Calculated properties

polar orthorhombic (Pca2_1) Hf0.5Zr0.5O2, Gd on 6.25% of cation sites, Ce on 3.12% of cation sites, compensating O vacancies on 1.56% of O sites, stress-free, one quasi-random Zr15Hf14Gd2CeO63 cell, single domain, axis 1 the long one and 3 along the polarization as counted from fluorite; r²SCAN (remark: not checked against measurements); piezo coefficient d33: -1.8 pm/V; piezo coefficient d31: -2.7 pm/V; piezo coefficient d32: -2.6 pm/V; piezo coefficient d15: -2.6 pm/V; piezo coefficient d24: 8.0 pm/V; clamped-film piezoelectric coefficient d33,f along c: -3.44 pm/V
bare RuAl(110), surface Ru atom (bonded to 6 Al and 4 Ru, and to N and Hf of the adsorbate; 0.2 Å above the adsorbate-free surface's top heavy atom) beside intact adsorbed HfCp(NMe2)3, coverage 1.00 per nm²; RPBE ΔSCF on r2SCAN+rVV10 geometries (remark: its lab check passed, but had no case like this; partly dissociated, with a bond stretched by over 18%; at best metastable, as a reacted form is lower); Ru 3d5/2 BE shift from the substrate signal: 0.28 eV
Si(CH3)2* fragmentation step giving SiCH3* + CH3* on an Ru(0001) slab; RPBE//rev-vdW-DF2; reaction barrier measured from the adsorbed reactant: 0.23 eV
LaNiBN in P4/nmm, r2SCAN structure; r²SCAN; ρ₀λ product along a (constant mean free path approximation): 10.1 ×10⁻¹⁶ Ω m²; resistivity–mean free path product for transport along c, constant-λ approximation: 19.6 ×10⁻¹⁶ Ω m²; resistivity scaling figure of merit ρλ (constant-λ approximation, from orientation-averaged σ): 12.1 ×10⁻¹⁶ Ω m²
amorphous InGaZnO4 (cooled at 3 K/ps), Ga atom (bonded to 4 O; 3.42 Å from the defect) at an O vacancy holding two H (charge 0; as two H on metals; the missing O was bonded to 2 In and 1 Ga; nearest metals Ga at 1.9 Å, In at 2.0 Å, In at 2.5 Å, Zn at 3.1 Å and Ga at 3.4 Å); r²SCAN (remark: not checked against measurements; a learned potential made the glass; with the core hole its sign may differ); Ga 1s XPS binding energy shift (initial-state approximation) referenced to the mean of all Ga sites in the defect-free film: 0.15 eV; initial-state Ga 1s core-level binding energy shift relative to the same atom in the defect-free structure: 0.09 eV
alpha-Al2O3 in R-3c, interstitial silver, with the pure elements as reservoirs; rev-vdW-DF2 with HSE06 band edges (remark: a lower state may be missing; the guest may have taken a host atom's site; not checked against measurements); formation energy with the Fermi level at midgap: 9.48 eV; most stable charge state with the Fermi level at midgap: 1 e
monoclinic HfO2, gold-for-hafnium substitution, net spin 0 μB at charge -3 and 1 μB at charge -4; HSE06 (remark: it has rearranged away from the named sites; one charge is never the lowest (negative U)); mass-weighted structural difference ΔQ = (Σ m_i ΔR_i²)^½ between charge states -3 and -4: 6.88 amu^½ Å; largest atom displacement on changing charge state, -3/-4: 0.52 Å
gaseous Ni(PH3), name: (phosphine)nickel; ωB97M-V without VV10//ωB97X-D3(BJ) (remark: not checked against measurements); isotropic static electronic polarizability: 9.97 Å³
Cu in Fm-3m, W-Cl complex formed by replacing two Cu atoms with one W and one Cl, 108-site supercell; r²SCAN (remark: not checked against measurements; only an order of magnitude, with no vibrational entropy); base-10 logarithm of the mass-action constant for pair formation at 100 °C (dilute solution, concentrations per host atom): 2.8; base-10 logarithm of the mass-action constant for pair formation at 400 °C (dilute solution, concentrations per host atom): 2.2
an adlayer of acac on Ir(211), 1.09 nm² cell, acac: acetylacetonate; rev-vdW-DF2; work function of the adsorbate-covered surface at 3.7 per nm²: 3.09 eV; q_Bader per adsorbate (average, 3.7 nm⁻²): -0.50 e
γ-TiAl(110) (Al-terminated) with an atomic O adlayer, 1.37 nm² cell; optB88-vdW//rev-vdW-DF2 (remark: not checked against measurements); average formation energy per adsorbed species at 0.7 per square nanometre, relative to O2 in the gas phase: -4.62 eV
pristine (010) facet of Pnma NiSi (smallest lattice constant b), intact adsorbed TaCl5, coverage 0.89 per nm²; r2SCAN on r2SCAN+rVV10 geometries (remark: the thin slab distorts; the surface is metastable, as it has a lower form; at best metastable, as a reacted form is lower); work function after adsorption: 5.17 eV
the reaction Ti(N(CH3)2)2(CH3)Cl* → Ti(N(CH3)2)2Cl* + CH3* on Al-terminated Al3Ti(110); harmonic transition-state theory on optB88-vdW//rev-vdW-DF2 (remark: the same calculation in rev-vdW-DF2 missed its lab check on barriers); base-10 logarithm of the forward reaction rate constant in s⁻¹ at 200 °C: 8.6; base-10 logarithm of the forward reaction rate constant in s⁻¹ at 300 °C: 9.5; base-10 logarithm of the forward reaction rate constant in s⁻¹ at 400 °C: 10.1; log10 k_b (s⁻¹ per site, unit coverages) at 300 °C: 5.3
diffusion of subsurface H toward the Al/Rh-terminated RhAl(110) surface, 1.3 H atoms/nm², from its most stable site up to 2.15 Å deep to that on the surface; rev-vdW-DF2 (remark: not checked against measurements); energy barrier for the entire pathway, neglecting zero-point vibrational energy: 0.04 eV; change in the energy barrier on including zero-point energy: -0.03 eV; prefactor of the rate constant at 300 °C: 1e+13 s⁻¹
amorphous mixed oxide of indium, gallium and zinc in the atomic proportions 1:2:1, Ga atom (neighbours O at 1.75, 1.83, 1.84 and 2.17 Å; nearest metal Ga at 2.77 Å; 2.64 Å from the defect) at an O vacancy (charge +2; the missing O was bonded to 3 Ga; nearest metals Ga at 2.5 Å, Ga at 2.6 Å, Ga at 2.8 Å, Zn at 3.5 Å and Ga at 3.6 Å); r²SCAN (remark: not checked against measurements; a learned potential made the glass; includes a lasting rearrangement of the glass; without the cell's charged background, about 0.2 eV higher per unit of positive charge; with the core hole its sign may differ); Ga 1s XPS binding energy shift (initial-state approximation) referenced to the mean of all Ga sites in the defect-free film: 0.39 eV; initial-state Ga 1s core-level binding energy shift relative to the same atom in the defect-free structure: 0.68 eV
SiHF3(a) → SiHF2(a) + F(a) on the Rh(211) facet; optB88-vdW//rev-vdW-DF2 (remark: the same calculation in rev-vdW-DF2 missed its lab check; it probably has a faster way to split; DFT didn't follow the whole path); reaction barrier measured from the adsorbed reactant: 0.66 eV; transition-state energy relative to the gas-phase reactant: 0.36 eV
NiAs-type NiBi, (10-11) top surface, current along [-12-10], single crystal with fully diffuse surfaces; r2SCAN + a Boltzmann size-effect model (remark: not checked against measurements; its bulk resistivity comes from a calculation that missed its lab check); resistivity at 295 K for a film thickness of 5 nm: 18.4 micro-ohm cm; resistivity at 295 K for a film thickness of 10 nm: 13.8 micro-ohm cm; resistivity at 295 K for a film thickness of 20 nm: 11.5 micro-ohm cm
electron-induced loss of a singly charged fluorine cation from gas-phase CHF2Cl leaving neutral CHFCl and 2 free electrons; B2GP-PLYP-D3(BJ)//ωB97X-D3(BJ) (remark: this method's mean absolute error is over its lab check's limit); 0 K thermochemical limit for the reaction: 22.31 eV
OH on clean β-Si3N4(0001), coverage 0.67 per nm², intact; ωB97M-V//r2SCAN+rVV10 (remark: not checked against measurements; the surface is metastable, as it has a lower form); electronic adsorption energy ΔE_ads, exothermic negative: -4.24 eV
Ga(CH3)3 + Si2H6 → GaH(CH3)2 + CH3SiH2SiH3 ligand-exchange transition state in the gas phase, singlet path; ωB97X-D3(BJ); length of the breaking Ga–C bond: 2.16 Å; Mayer bond index of the breaking Ga···C bond: 0.54; length of the breaking Si–H bond: 1.69 Å; Mayer bond index of the breaking Si···H bond: 0.45; length of the developing gallium–hydrogen bond: 1.68 Å; Mayer's bond order for the nascent gallium-hydrogen bond: 0.44
gas-phase reaction cyclo[CH(CH3)CH2CH2CH2CH2] → cyclo[C(CH3)CH2CH2CH2CH2] + H; a collision-limit estimate on PBE0-D3(BJ) with Lindemann falloff (remark: not checked against measurements); log10 of an upper bound on the rate constant in s⁻¹ at 300 °C, in 100 Pa of N2: -16.4
amorphous mixed oxide of indium, gallium and zinc in the atomic proportions 2:1:1, O atom (neighbours Ga at 1.86 Å (which has 4 O), Ga at 1.92 Å (4 O), In at 2.12 Å (6 O), In at 2.62 Å (6 O); 2.42 Å from the defect) at interstitial H (charge -1; as H on metal; nearest metals Ga at 1.9 Å, In at 2.0 Å, Zn at 2.5 Å, In at 3.0 Å and In at 3.1 Å); r²SCAN (remark: not checked against measurements; a learned potential made the glass; usually not the lowest form at this charge; without the cell's charged background, about 0.2 eV higher per unit of positive charge; with the core hole its sign may differ); O 1s XPS binding energy shift (initial-state approximation) referenced to the mean of all O sites in the defect-free film: 0.18 eV; initial-state O 1s core-level binding energy shift relative to the same atom in the defect-free structure: -0.57 eV
bare, unpassivated (100) TiN, C atom (in C5H2F5O2; bonded to 2 F and C) of reacted hexafluoroacetylacetone (enol) (split into C5H2F5O2 (on Ti) and F (on Ti)), coverage 0.86 per nm²; RPBE ΔSCF on r2SCAN+rVV10 geometries (remark: its lab check passed, but had no case like this; other products may be lower); binding energy E_b of the carbon 1s level with respect to the Fermi energy after calibration to one experimental line: 288.52 eV
S-substituted Σ5 (310)[001] STGB (Al site) of CsCl-type NiAl, 3.86 solute atoms per nm²; LAK + Landauer transport (remark: the same calculation in r2SCAN missed its lab check on pure metals' clean boundaries; the solute changed the boundary's structure; may not be converged); solute contribution to the specific grain boundary resistance: 1.04 fΩ m²; specific resistance: 1.64 fΩ m²; electron reflection coefficient R (mean): 62.0 %; areal Landauer conductance: 0.3788 ×10¹⁵ S/m²
Cu(111)/Si-terminated 3C-SiC(111) coincidence interface containing Zr, substituting on the most open Cu site, one solute atom per 0.72 nm², matched at 13:9 surface cells, rotated by 13.9°, SiC strained by -1.4% and -1.4%; r²SCAN (remark: not checked against measurements; an idealized interface, with no sites tried inside the SiC); segregation energy ΔE_seg from a bulk Cu substitutional site (negative if bound): -0.54 eV
Hf(HCl)(NH)Cl2 adsorbed on the Hf/N termination of HfN(100); rev-vdW-DF2; Hf–N bond distance in the adsorbate: 1.94 Å; N–H bond distance in the adsorbate: 1.02 Å
bare Mo(110), reaction aniline → NHPh* + H* (by N-H scission), 1.12 nm² cell, gas at 10 Pa; transition-state theory on rev-vdW-DF2//r2SCAN+rVV10 (remark: this method missed its lab check on sticking probabilities); Arrhenius E_a of the reaction from the adsorbed state at 250 °C: 0.73 eV; log10 of the rate constant from the adsorbed state in s⁻¹ at 250 °C: 6.4; log10(k_rev/s⁻¹) at 250 °C: 3.1; base-10 logarithm of the reactive sticking coefficient, 250 °C: 0.0
the gas-phase dissociative electron attachment e⁻ + TaOI2 → TaI2⁻ + O; r2SCAN-D4//ωB97X-D3(BJ) (remark: not checked against measurements; a ground state's spin is unsure); 0 K thermochemical limit for the reaction: 6.75 eV
the gas-phase dissociation HfCp2(OMe)2 → HfCp2(OMe) + OCH3; ωB97M-V//ωB97X-D3(BJ) (remark: not checked against measurements); bond cleavage energy at 0 K: 4.31 eV
MoSi2 in I4/mmm, free-standing 0.78 nm thick (001) film, 6 atomic layers, both faces Si-terminated and cut 1.29 Å above the next Mo layer, with 9.7 O atoms/nm² adsorbed in an ordered layer on the top face, 300 K, current along [110]; PBEsol on rescaled r2SCAN geometries (remark: not checked against measurements; partly reconstructed from the ideal cut; for the clean film: very sensitive to the Fermi level); G_bal/G_bal,clean along the same crystal direction: 0.720
polar orthorhombic (Pca21) ZrO2 with Ca on 3.12% of the cation sites and compensating vacancies on 1.56% of the O sites, (111) film at +1% biaxial strain, one quasi-random Zr31CaO63 cell, single domain, axis 1 the long one and 3 along the polarization as counted from fluorite; LDA (remark: not checked against measurements); second-order elastic constant C44: 78 GPa; second-order elastic constant C55: 78 GPa; second-order elastic constant C66: 110 GPa
NbB2 in P6/mmm, cobalt-for-niobium substitution; RPBE on r2SCAN geometries (remark: not checked against measurements); defect formation energy of dissolved Co, chemical potentials fixed by bulk Co and bulk Nb: 1.75 eV